ordered AlSb0.125As0.875 (F-43m), Zr replacing Al (Zr_{Al}), ordered alloy, 16e, As×4 at 2.48 Å on average by r2SCAN with HSE06 band edges (remark: a further charge may be stable; this method missed its lab check) → most positive thermodynamically stable charge state 1 e, minimum stable charge state 0.00 e
ordered Hf0.5Zr0.5O2 (Pc), Ga replacing Hf adjacent to Ti replacing Hf (Ga_{Hf}–Ti_{Hf}), polar orthorhombic phase, Hf and Zr in alternate (001) planes, charge 0, spin 1/2, about C1 symmetry, nucleus: Ti with 7 O at 1.85 to 2.38 Å, part of the defect, 1.85 Å from the atom with the most spin by r2SCAN on HSE06 geometries (remark: transition-metal guests' couplings missed their lab check; a lower, rearranged state exists; the orbital term is left out, and may be large; in a test radical the isotropic part was over 25% off the all-electron value) → A_dip(⁴⁷Ti) (A∥ = A_iso + 2A_dip) 0.18 MHz
wurtzite AlN (P6_3mc), K replacing Al (K_{Al}), spin magnetic moments of 1 and 0 μB in charge states -1 and -2, respectively by HISS + one-dimensional multiphonon theory with HSE06 coupling (remark: from an extrapolated curve; other routes probably dominate; such values missed their lab check badly, and real capture can be far faster) → hole capture cross-section σp at 300 K via direct multiphonon emission, defect charge q = -2 before capture 6.8e-20 cm²
reaction Si2Cl6* → 2 SiCl3* on Co/Si-terminated CoSi(100) precovered with 1.3 iPr-amd per nm², 1.56 nm² cell, iPr-amd: N,N'-diisopropylacetamidinate by RPBE//rev-vdW-DF2 (remark: only an estimate, as no saddle converged; the reactant is unbound in this method, so this means little) → reaction barrier measured from the adsorbed reactant 1.21 eV
dication [Hf(C5H7O2)2(H2O)4]²⁺ in water, square antiprismatic, singlet, ligand bound by 4 carbonyl O; ligand, in any protonation state: acetylacetonate by ωB97M-V/SMD//B3LYP-D4 with no outer waters → lowest Wiberg bond order from Hf to the ligand's carbonyl O 0.52, highest Wiberg bond order from Hf to the ligand's carbonyl O 0.54, lowest Hf–O(H2O) WBI 0.33, largest Hf–water Wiberg bond order 0.36
low quartz (SiO2), Ga replacing Si adjacent to a K interstitial (Ga_{Si}–K_{i}), energetically preferred configuration in each charge state by HSE06 (remark: depends on the cell's size; not checked against measurements) → minimum principal component of the elastic dipole tensor for q = 0 (positive = expansive) 6.1 eV, intermediate eigenvalue of the elastic dipole tensor in charge state 0 (positive for lattice expansion) 7.0 eV, largest eigenvalue of the defect force-dipole tensor at charge 0 (positive when the defect expands the lattice) 14.2 eV
amorphous Si2N2O with 1.7 NH2, 3.4 OH and 3.4 NH per nm², C atom (bonded to 3 H and C) of intact adsorbed MeCHO, coverage 0.85 per nm² by PBEsol ΔSCF on r2SCAN+rVV10 geometries (remark: not checked against measurements; one small patch, and a learned potential made the glass; the surface is metastable, as it has a lower form; at best metastable, as a reacted form is lower) → core-level C 1s binding-energy shift (relative to C bonded to 3 H and C in gaseous MeCHO) -1.35 eV
P on Si's site with added H near the interface of Si3N4 on Si(001), 1.2 Å into the Si from interface 1 by HSE06 (remark: one site in one model) → spin-only total magnetic moment of the supercell, charge state +2 0.00 Bohr magnetons
N2H4 adsorbed on the (111) face of iridium with an existing adlayer of 1.9 acac/nm², 1.61 nm² cell, acac: acetylacetonate by optB88-vdW//rev-vdW-DF2 (remark: the same calculation in rev-vdW-DF2 missed its lab check on clean surfaces; the clean surface's cell may differ in width) → E_ads − E_ads(clean surface), positive if weaker 0.04 eV
bare NiSi(010), in the setting Pnma, whose b is the shortest axis, F atom (bonded to Ta, and to Si of the surface) of intact adsorbed TaF5, coverage 0.89 per nm² by r2SCAN on r2SCAN+rVV10 geometries (remark: the thin slab distorts; the surface is metastable, as it has a lower form; partly dissociated, with a bond stretched by over 18%; at best metastable, as a reacted form is lower) → Bader effective charge of fluorine in the ground state -0.86 e, q_Bader(F) with the core hole (hole charge included) -0.10 e, change in adsorbate Bader electron population from the ground state to the core-hole state (overestimates electron transfer) 0.40
an N vacancy with added 2 F near the interface of SiO2 on the polar faces of GaN, 1.3 Å into the GaN from interface 1, the Ga face, (0001), of GaN against SiO2 by r2SCAN (remark: one site in one model; the defect moves or rebonds away from this site; includes a wider rearrangement of the stack; a lower state of another sort isn't counted; its rebonding leaves an atom further out short of a bond; not checked against measurements) → ΔE(passivation) with F2 molecules as the source or sink of atoms, for εF at midgap in GaN (negative values exothermic) -7.64 eV, passivation reaction energy (negative if exothermic) from 2 HF, releasing H2 (Fermi level at mid-gap of GaN) -2.00 eV
thermal ALD of Ti5Si3 on Si/Ti-terminated Ti5Si3(0001) using TiCl4, SiHCl3 and H2 in sequence, doses: 10 Pa for 2 s then 100 Pa for 10 s then 100 Pa for 10 s, with 5 s purges by a mean-field microkinetic model on r2SCAN+rVV10//rev-vdW-DF2 (worse than guessing on published processes) (remark: this model missed its lab check; some by-products' volatility is assumed; no growth of Ti5Si3; that may be false, as this functional puts deposition too far uphill) → net GPC (Si, 200 °C) -0.013 atoms/nm², net GPC (Ti, 200 °C) -0.022 atoms/nm²
amorphous GaZnO_x (Ga/Zn = 1/2), Ga atom (bonded to 4 O at 1.86 to 1.92 Å), quenched sample no. 4, free of defects by r2SCAN (remark: such values missed their lab check; a learned potential made the glass) → ⁷¹Ga C_Q 22.8 MHz, quadrupole asymmetry parameter η 0.48
NH2/NH-terminated β-Si3N4(10-10) (4.5 NH2 nm⁻², 4.5 NH nm⁻²), band of the antisymmetric N-H stretch of hydrogen-bonded NH2 bonded to Si (one mode per cell) at the reacting site after the step N-H* + SiMe3(NMe2) → N-SiMe3* + HNMe2, A_cell = 1.3 nm² by PBEsol (remark: not checked against measurements; the product may have lower forms) → IIR per cell (E ⊥ surface) 13 km/mol
H2(ads) → 2 H(ads) on Mo(321) with 6.3 preadsorbed I atoms per nm², lateral cell area: 1.11 nm² by optB88-vdW//rev-vdW-DF2 (remark: not checked against measurements; an adsorbed state may be short-lived) → ΔE of reaction with adsorbates at infinite separation -1.04 eV
GaN (P63mc) with Pb on 2.78% of the Ga sites (1.2×10²¹ cm⁻³), periodic array of neutral dopants, at the undoped r2SCAN lattice, no spin-orbit coupling by HSE06 on r2SCAN geometries (remark: not checked against measurements; one dopant per cell can't show mixed charge states) → number of free charge carriers in the host bands per impurity atom 0.00
an N dangling bond (backed by two Ga and one Al) near the interface of Si3N4 on the polar faces of Al0.25Ga0.75N, 0.9 Å into the Al0.25Ga0.75N from interface 2, the N face, (000-1), of Al0.25Ga0.75N against Si3N4, total charge 0, reaction: N-H + H′2 → N-H′ + HH′ by RPBE (remark: one path at one site in one model; not checked against measurements) → initial-state energy relative to the isolated neutral passivated site and gas-phase H2 0.51 eV, ΔETS relative to a lone neutral passivated DB and H2 gas 2.56 eV, final-state energy relative to the isolated neutral passivated site and gas-phase H2 0.51 eV
amorphous multicomponent oxide with In, Ga and Zn cations in a mole ratio of 10:1:1, O atom (bonded to 3 In and 1 Zn; 3.31 Å from the defect) at an O vacancy (charge 0; the missing O was bonded to 4 In; nearest metals In at 1.7 Å, In at 2.0 Å, In at 2.5 Å, In at 2.9 Å and Zn at 3.7 Å) by r2SCAN (remark: such values missed their lab check; a learned potential made the glass) → nuclear quadrupole coupling constant C_Q of ¹⁷O -1.56 MHz, quadrupole asymmetry parameter η 0.46
amorphous InGaO_x (In/Ga = 1/2), O atom (bonded to 2 In and 1 Ga; 2.94 Å from the defect) at interstitial H (charge -1; as a hydroxyl; nearest metals Ga at 2.4 Å, Ga at 2.5 Å, Ga at 2.6 Å, Ga at 2.6 Å and In at 2.8 Å) by LAK on r2SCAN geometries (remark: such values missed their lab check; a learned potential made the glass; metals trap two of the electrons, and in HSE06 such forms are almost never as stable as charge +1; includes a lasting rearrangement of the glass) → nuclear quadrupole coupling constant C_Q of ¹⁷O 5.98 MHz
reaction Hf(NH3)(Cp)* → Hf(NH2)(Cp)* + H* on Hf/N-terminated HfN(100) by harmonic transition-state theory on RPBE//rev-vdW-DF2 (remark: the barrier may be too low, as DFT didn't follow the whole path) → log10 of the forward rate constant in s⁻¹ at 200 °C 9.2, log10 of the forward rate constant in s⁻¹ at 300 °C 9.7, log10 of the forward rate constant in s⁻¹ at 400 °C 10.0, log10 of the reverse rate constant in s⁻¹ at 300 °C, per site at unit coverages -7.4
wet-chemical oxidation of the Si-Ge bond in SiGe (SiH(OH)2-GeH3 cluster) by F⁻-containing aqueous H2O2, 3 extra waters included explicitly, relative to the preassociated etchant at 1 M, multistep oxidation path by r2SCAN-D4/SMD//B3LYP-D4 (remark: this method missed its lab check; the change with temperature is unreliable; ωB97M-V's barriers for Ge and SiGe are far above those from measured etch rates) → log10 of the reaction rate per bond in 1/s from the Eyring equation at 80 °C with the preassociated etchant complex at 1 M 6.7
B4 GaN with 2.08% P occupancy of the anion site, Ga48PN47 supercell, cell shape and volume relaxed to zero stress by HSE06 on r2SCAN+rVV10 geometries (remark: this method missed its lab check) → calculated E_gap (counting any defect levels) 2.92 eV
zinc-blende GaAs (F-43m), Be replacing Ga (Be_{Ga}), energetically preferred configuration in each charge state by DD-r2SCAN → one third of the trace of the isotropic elastic dipole tensor, Tr(P)/3, in the -1 charge state with the Fermi energy at the valence-band edge (positive if the defect expands the lattice) -5.8 eV
addition of neutral H2O2 to [Te(HO2)(OH)3] yielding [Te(HO2)2(OH)2(H2O)] in aqueous medium, ligand, in any protonation state: peroxide by ωB97M-V/C-PCM//B3LYP-D4 with no outer waters (remark: not checked against measurements, and ωB97M-V/SMD's mean absolute error on binding constants is 9.3 log units) → log10 equilibrium constant (25 °C) -0.4